Crystal & Space group & System & Functional & Remark & Result \\
\hline
bare TiN(100) surface & - & C atom (in C2H5; bonded to 3 H and C) of the adsorbed product of the step ZnEt2 → ZnEt* + Et*, adsorbate coverage of 0.86 per nm² & RPBE ΔSCF on r2SCAN+rVV10 geometries & its lab check passed, but had no case like this; the product may have lower forms & C 1s BE (vs. EF, one-point calibration to experiment) 284.94 eV \\
a single Pt adatom on Co(0001) under 1.5% of biaxial compression & - & - & RPBE & not checked against measurements & surface migration energy by the hopping mechanism, easiest direction 0.133 eV \\
rutile (TiO2) & - & Hg-on-Ti substitution (Hg_{Ti}), charge -1, spin 1/2, about Ci symmetry, nucleus: Ti with 6 O at 1.83 to 2.00 Å, 3.0 Å from the atom with the most spin, mean of 2 alike & DFT-HSE06 & this charge is never the stable one & principal titanium-47 hyperfine parameter closest to zero 0.78 MHz; intermediate-magnitude principal value of the ⁴⁷Ti hyperfine tensor 1.08 MHz; principal value of A(⁴⁷Ti) with the largest magnitude 1.12 MHz; a_iso^core(⁴⁷Ti) -0.57 MHz \\
MoSi2 & I4/mmm & cleavage through a sheet of Al on Mo sites in the (001) plane, C11b structure, 2.44 Al per nm² or 1 per 4 primitive cells of the plane, neutral cell, cut between atomic planes 1.33 Å apart, with Si outermost on both sides & DFT-r2SCAN & - & cohesive stress at a rigid separation of 0.25 Å 25.2 GPa; cohesive stress at a rigid separation of 0.45 Å 31.4 GPa; cohesive stress at a rigid separation of 0.54 Å 31.9 GPa; cohesive stress at a rigid separation of 0.65 Å 31.3 GPa; cohesive stress at a rigid separation of 0.9 Å 27.4 GPa; cohesive stress at a rigid separation of 1.4 Å 14.6 GPa \\
In-Ga-O in the amorphous phase (In:Ga at. ratio 1:2) & - & O atom (bonded to 3 In and 1 Ga; 3.28 Å from the defect) at interstitial H (charge +1; as a hydroxyl; nearest metals Ga at 2.3 Å, In at 2.6 Å, In at 2.6 Å, Ga at 2.7 Å and Ga at 2.7 Å) & LAK on r2SCAN geometries & such values missed their lab check; a learned potential made the glass & C_Q (e²qQ/h) of ¹⁷O -2.32 MHz \\
AlH2(Me-amd) adsorbed on Al/Cu-terminated η2-CuAl(001) (axes b < c < a) & - & Me-amd: N,N'-dimethylacetamidinate & detailed balance with unit sticking on optB88-vdW//rev-vdW-DF2 & the same calculation in rev-vdW-DF2 missed its lab check on binding energies & log₁₀ of the desorption rate coefficient in s⁻¹ at 200 °C -5.0; log₁₀ of the desorption rate coefficient in s⁻¹ at 300 °C -0.4; log₁₀ of the desorption rate coefficient in s⁻¹ at 400 °C 2.7 \\
hydroxylated monoclinic HfO2(001) surface (7.6 bridging OH/nm²) & - & F atom (in C4HF6; bonded to C; F-C 1.30 Å; one of 2 alike) of reacted hexafluorobutadiene (turned into C4HF6 (with H from the slab, on Hf and O)), adsorbate coverage of 0.95 per nm² & PBEsol ΔSCF on r2SCAN+rVV10 geometries & its lab check passed, but had no case like this; other products may be lower & F 1s binding energy (referenced to the vacuum level of the adsorbate-free surface, calibrated to one measured line) 694.08 eV \\
gas-phase dissociation SiMe3(OiPr) → SiMe2(OiPr) + CH3 & - & - & CCSD(T)//ωB97X-D3(BJ) & not checked against measurements & bond dissociation energy at 0 K 3.98 eV \\
a-SiOC (9 at.% C, H-free, Si42C10O64 supercell) & - & reaction Si-C + HBr → Si-Br + H-C of one molecule with one Si-C bond, at one 1.89 Å bond picked as typical, with the attacked Si bonded to 2 O and 2 C, and the leaving C to 4 Si at angles of 82°, 112° and 120° to the bond, at the transition state & r2SCAN+rVV10 & the glass is a bond-switching model & atoms-in-molecules (AIM) charge on the Si undergoing attack 3.03 e; net Bader charge on the departing C -2.36 e; Bader charge on the Br atom of the molecule -0.47 e; Bader charge on the transferred H atom 0.10 e \\
monoclinic ZrO2 & P21/c & Al on Zr's site next to Si on Zr's site, charge -1, C1 symmetry, local vibrational mode: the 3rd highest of 3 & DFT-r2SCAN & its lab check passed, but had no case like this; may lie within the host's longitudinal optical band & isotopic shift Δν in the harmonic approximation (³⁰Si relative to ²⁸Si at the Si atom of the defect) -5.6 cm⁻¹ \\
cubic GaAs & - & Si at an interstitial site (Si_{i}), neutral, defect concentration 1 × 10²⁰ cm⁻³ & r2SCAN + T-matrix and Boltzmann transport & this method missed its lab check; its structure depends on the supercell's size & lattice thermal conductivity reduction at room temperature 64 %; 300 K thermal resistivity rise due to defects 43 m K/kW \\
OH-terminated 4H-SiC(0001), one OH per outermost Si atom & - & ordered monolayer of the silanetriol C6H7F9O3Si (O-H* + R-Si(OH)3 → O-Si(OH)2R* + H2O, R = 1H,1H,2H,2H-perfluorohexyl), areal density 3.05 nm⁻², 1-molecule supercell & rev-vdW-DF2 & this kind of calculation missed its lab check; on the hexagonally stacked one of this polytype's two terraces; such changes were mostly too negative; the silanes aren't cross-linked; the uncoated slab has two close forms, which differ in work function & ΔWF upon coating (vacuum-level offset, band bending not included) 0.34 eV \\
zinc-blende ZnS & F-43m & vanadium (V, which isn't a vacancy) on Zn's site, in its lowest form at each charge & DD-r2SCAN & not checked against measurements & Ω_rel for q = +1 with EF at the valence-band maximum 5.6 Å^3; relaxation volume (charge state +1, electron reservoir at the CBM) 15.5 Å^3; linear strain dependence of the formation energy under in-plane biaxial tension on (001), defect charge +1, Fermi level pinned at the valence band edge -22 meV/%; dE_f/dε (uniaxial stress ∥ [110], tensile ε > 0, q = +1, EF = E_VBM) -11 meV/% \\
cubic BN & - & C-on-N substitution complexed with a B vacancy (C_{N}–V_{B}), charge 0, spin 1, about C3v symmetry, nucleus: B with 3 N at 1.55 to 1.59 Å and 1 C at 1.56 Å, 3.04 Å from the atom with the most spin, mean of 3 alike & PBEsol on HSE06 geometries & - & a_iso(¹¹B) 1.11 MHz; b(¹¹B) (A∥ = a + 2b) 0.53 MHz; CQ(¹¹B) -1.13 MHz; integrated spin magnetization in the atom's Voronoi volume 0.005 electrons \\
short-circuited Pt(111)/wurtzite Al0.67Sc0.33N(0001)/Pt(111) capacitor & - & 8 cation planes thick, ordered alloy with zigzag chains of the rarer cation, fcc Pt strained to fit the film, abrupt single-domain model, with Ti in place of the metal of the electrode's first plane at its top interface & RPBE on r2SCAN+rVV10 geometries & not checked against measurements; an electrode reconstructed & Δ[(φn,top + φn,bottom)/2] between polarization states (up − down) -0.16 eV; energy difference between polarization states (up minus down) 3.06 J m⁻² \\
monolayer WS2 & - & one impact of a neutral 25 eV Ar atom, 0 K slab, normal-incidence trajectory whose line lies 1.08 Å from S at the top and 1.12 Å from W 1.6 Å under the top & r2SCAN molecular dynamics & not checked against measurements; a longer run might end differently; one trajectory, not a mean & number of target bonds broken and not re-formed 0.00 \\